Simulation summary

Formula & Case & Functional & Remark & Result \\
\hline
gaseous COCl2⁻ & doublet, anion of: carbonyl chloride & ωB97X-D3(BJ) & - & zero-point energy 0.206 eV \\
Si dangling bond (backed by two N and one O) with added H near the interface of SiO2 on Si3N4 & a-Si$_{3}$N$_{4}$ side of interface 2, d = 0.7 Å & HSE06 hybrid DFT & one site in one model; its depth differs with its charge; a lower structure may be missing; not checked against measurements & binding energy with respect to atomic H (positive = exothermic binding) at E$_{F}$ = E$_{V}$ of amorphous Si$_{3}$N$_{4}$ 1.98 eV \\
amorphous In-Zn-O with In:Zn = 1:3 & In atom (bonded to 5 O; 2.62 Å from the defect) at interstitial H (charge +1; as a hydroxyl; nearest metals Zn at 2.4 Å, Zn at 2.5 Å, Zn at 2.5 Å, Zn at 2.5 Å and In at 2.6 Å) & HSE06 on r²SCAN geometries & such values missed their lab check, which had only other elements; a learned potential made the glass & ¹¹⁵In C_Q 239 MHz \\
germanium-doped, cation-deficient GaN, hexagonal BN-like polymorph with planarity enforced, 12.5% dopant and 4.17% compensating vacancies on cation sites & fully relaxed, single Ga$_{40}$Ge$_{6}$N$_{48}$ SQS & r²SCAN+rVV10 & - & cell volume normalized per cation site 22.01 Å³; c/a ratio 1.432 \\
TS3 structure on the aqueous-phase pathway for Si–O scission of Si(OSiH$_{3}$)F$_{2}$-OSiH$_{3}$ (a molecular model of SiO$_{2}$) by the H$_{2}$PO$_{4}$⁻ anion & 3 further explicit waters, etchant at 1 mol/L, associative path; at this point: H transfer & B3LYP-D4/C-PCM & - & length of the Si–O bond to the leaving group 1.858 angstrom; magnitude of the imaginary frequency ν‡ 150 cm^-1 \\
amorphous SiO$_{2}$ surface with an OH density of 4.1 nm⁻² & reaction [C2H2N3]* + HfCp(NMe2)3 → NMe2* + [C2H2N3]Hf(C5H5)(NMe2)2 (HfCp(NMe2)3 = (cyclopentadienyl)tris(dimethylamido)hafnium) at a full inhibitor layer of 1,2,4-triazole (bound by triazole + OH* → C2H2N3* + H2O; 3.4 per nm²), supercell area 1.45 nm², p$_{gas}$ = 10 Pa & transition-state theory on rev-vdW-DF2//r²SCAN+rVV10 & not checked against measurements; a higher saddle may lie on the way; an unconfirmed saddle; one patch of a glass that a learned potential made; the by-product is still bonded; the slab has a lower form; with estimated vibrations & log10 of the reverse rate constant in s⁻¹ at 250 °C 8.0 \\
α-AlF3(01-12) at its fivefold site & reaction Al* + 3 F* + 2 C2H6(g) → Al vacancy + AlF(C2H5)2(g) + 2 HF(g) at a top Al atom (originally bonded to 5 F), 1.92 nm² cell & rev-vdW-DF2//r²SCAN+rVV10 & r2SCAN+rVV10 missed its lab check on which materials etch & overall energy of reaction per atom etched 8.57 eV \\
Ca(OH)(H$_{2}$O)$_{6}$⁺ (aq) & capped trigonal prismatic, singlet & ωB97M-V/SMD//B3LYP-D4 with no outer waters & - & highest occupied molecular orbital (HOMO) energy -9.989 eV; LUMO energy level (E$_{LUMO}$, potentially a diffuse state) 0.395 eV; implicit-solvent free energy of solvation -345.9 kJ/mol; dipole moment (origin at the center of mass) 10.75 D \\
a-InGaZnO (In:Ga:Zn = 2:1:2) & O atom (bonded to 3 In and 1 Zn at 1.97 to 2.35 Å), sample 3, generated by quenching, no defect introduced & LAK on r²SCAN geometries & such values missed their lab check; a learned potential made the glass & ¹⁷O QCC (C_Q) 2.63 MHz \\
aqueous conversion of [Pb(NO3)(H2O)4]⁺ (roughly square pyramidal, singlet, ligand bound by 1 O) to [Pb(NO3)(H2O)2]⁺ (pyramidal, with the ion at the apex, singlet, ligand bound by 2 O) & balanced by liquid water; ligand, in any protonation state: nitrate & ωB97M-V/SMD//B3LYP-D4 with no outer waters & not checked against measurements & standard Gibbs energy change at 25 °C -13.2 kJ/mol \\
Ru(0001) (clean surface) & reaction C4H10O3P* + H2O → BuPO3H2 + OH* at a full inhibitor layer of butylphosphonic acid (bound by BuPO3H2 → PC4H10O3* + ½ H2; 5.7 per nm²), 1.57 nm² periodic slab model & rev-vdW-DF2//r²SCAN+rVV10 & r2SCAN+rVV10 missed its lab check on layers' densities and losses; a higher saddle may lie on the way; a lower path may exist & E$_{TS}$ − E(separated reactants) 1.20 eV \\
AlH$_{2}$(N(CH$_{3}$)$_{3}$)(a) → AlH(N(CH$_{3}$)$_{3}$)(a) + H(a) on RuAl (100) with Al termination & - & rev-vdW-DF2 & - & Al-H bond length in the transition state (breaking bond) 3.62 angstrom; imaginary frequency of the transition state (magnitude, rigid slab) 184 cm^-1; net adsorbate charge at the transition state from Bader analysis -0.90 e; zero-point energy contribution to the forward activation barrier -0.09 eV \\